Calculated properties

We ran DFT (r2SCAN) on Hf₄GeSi₃ (P2₁/m) and found that its min. directional CLTE (r2SCAN, 300 K) is 6.5 ppm/K and its maximum directional CTE α_max (r2SCAN, 300 K) is 8.9 ppm/K.